First-principles data

- Ba9Ge4O (I4/m), mobile electrons: r2SCAN+SOC (remark: The undoped crystal's own electrons and holes change the coefficient by 10 μV/K or more up to 10¹⁹ per cm³ at 600 K and up to 10²⁰ at 900 K, and the second set's often at heavier doping and lower temperature too. Those values hang on the gap, and on giving electrons and holes the same relaxation time. r2SCAN usually makes a gap too narrow. HSE06 gives these bands a gap of 0.39 eV) peak thermoelectric power factor per relaxation time at 300 K 6.5 ×10¹⁰ W/(m K² s), peak thermoelectric power factor per relaxation time at 600 K 16 ×10¹⁰ W/(m K² s), peak thermoelectric power factor per relaxation time at 900 K 22 ×10¹⁰ W/(m K² s)
- RbOH·H2O (Cmc21): DFT (r2SCAN) (remark: signs depend on the cell's orientation) piezoelectric constant e15 -0.04 C/m², piezoelectric constant e24 -0.04 C/m², piezoelectric constant e31 0.20 C/m², piezoelectric constant e32 0.08 C/m², piezoelectric constant e33 -0.18 C/m²
- monoclinic gadolinium molybdate: r2SCAN and HSE06 highest polar LO phonon frequency 963 cm⁻¹
- benitoite-type KMgP3O9: DFT (r2SCAN) static dielectric constant 5